First-principles data

the aqueous cleavage of the Si-O bond of Si(OH)F2-OH by HO2⁻ (keeping its O-O bond) (microsolvated by 3 extra waters, 1 mol/L etchant, associative route) was studied in LC-ωPBE-D3(BJ)/SMD//B3LYP-D4 (remark: this method missed its lab check), where its Gibbs energy of the reactant complex relative to the separated reactants (25 °C) equals -32.1 kJ/mol, its Gibbs energy of the first transition state relative to the separated reactants (Si-O forms, 25 °C) equals 13.4 kJ/mol, its Gibbs energy of the intermediate relative to the separated reactants (adduct, 25 °C) equals -34.4 kJ/mol, its Gibbs energy of the second transition state relative to the separated reactants (Si-O breaks and H transfer, 25 °C) equals 42.5 kJ/mol and its Gibbs energy of the product complex relative to the separated reactants (25 °C) equals -5.8 kJ/mol.
aqueous-phase rupture of the Si–O linkage by H₃PO₄ in zirconium silicate modeled as the cluster SiF₃-OZr(OH)₃ (microsolvated by 3 extra waters, 1 mol/L etchant, associative route) was studied in ωB97M-V/C-PCM//B3LYP-D4 (remark: this method missed its lab check; includes the metal's uptake of water; the metal may hold too few waters; forms with a further bridge, which can be much lower, were left out), where its Gibbs energy of the reactant complex relative to the separated reactants (25 °C) equals -72.4 kJ/mol, its Gibbs energy of the first transition state relative to the separated reactants (Si-O forms, 25 °C) equals -30.4 kJ/mol, its Gibbs energy of the first intermediate relative to the separated reactants (adduct, 25 °C) equals -56.8 kJ/mol, its Gibbs energy of the second transition state relative to the separated reactants (2 H transfers, 25 °C) equals -19.0 kJ/mol, its Gibbs energy of the second intermediate relative to the separated reactants (adduct, 25 °C) equals -40.8 kJ/mol and its Gibbs energy of the product complex relative to the separated reactants (25 °C) equals -10.9 kJ/mol.